Calculated properties

compound; symmetry; system; theory; remark; result
Ag2Zn2Sn; P4/mbm; -; PET-OMAD-S (machine-learned potential); -; bulk modulus 85 GPa
Cs2MnBr6; Fm-3m; In substituting for Mn, 1 in 4; DFT-r2SCAN; doubtful: the moment doesn't fit the electron count, so bands are partly filled on this k-mesh; "net spin moment of the cell 9.688 μB; largest spin moment on one atom 3.257 μB"
InSnI₃; #12; -; DFT-PBEsol; -; computed smallest direct gap 1.178 eV
Ti₃Ga; #59; (001) face, thickness t = 10.2 Å; optB88-vdW; -; density of states within about 0.2 eV of the Fermi level 1.026 states/eV per atom
PtAgCu₂; #139; (100) face, thickness t = 8.0 Å; HSE03; -; work function 4.70 eV
åkermanite-type Sr₂CuSi₂O₇; -; Li-on-Cu substitution, 1 out of 4; AM05; doubtful: it includes the strain energy of another functional's geometry; substitution energy -2.49 eV
TaNb₂WP₄; #25; Ti-on-Nb substitution (site 2 of 2), 1 out of 8; DFT-HSE06; -; density of states within about 0.4 eV of the Fermi level 0.262 states/eV per atom
ScPd₄Au; #65; (100) face, thickness t = 8.0 Å; PET-OMAD-S (machine-learned potential); -; surface energy 1.69 J/m²
HfZrTa₄; #216; vanadium-on-Hf substitution, 1 out of 4; DFT-PBEsol; doubtful; substitution energy 1.33 eV
MnAlSi; #62; neutral Si-on-Mn antisite, supercell size: 24 atoms; DFT (LDA); doubtful: the moment doesn't fit the electron count, so bands are partly filled on this k-mesh; computed gap between filled and empty levels 0.000 eV
Zr₄Cu₃; #139; -; MACE-MPA-0 (machine-learned potential); -; "elastic constant C44 58.61 GPa; Poisson's ratio (Hill average) 0.329; longitudinal speed of sound in a polycrystal 4.729 km/s; transverse speed of sound in a polycrystal 2.388 km/s; elastic Debye temperature 301.9 K"
ZrPt6Al; P4/mmm; neutral Zr-on-Pt antisite (next to 4 Al and 8 Pt), 32-atom cell, from the pure elements; PET-MAD-S 1.6 (machine-learned potential); -; defect formation energy -1.35 eV
Sc₂GaAlN₄; #8; Zn-on-Al substitution, 1 out of 4; SCAN+rVV10; -; "computed widest gap near the Fermi level 2.326 eV; computed gap between filled and empty levels 0.000 eV"
Sc₆ReO₁₂; #148; (112̄0) face, thickness t = 9.2 Å; HISS; -; electron affinity 1.74 eV
BaTiO3; C2221; Hf substituting for Ba (site 1 of 2), 1 in 6; SevenNet-0+D3(BJ) (machine-learned potential); -; substitution energy 1.51 eV
MgZnIn; -; film, in (112̄0) orientation,, ≈9 Å thick, In → Sn substitution at the outermost In sites; DFT-r2SCAN; -; work function 4.25 eV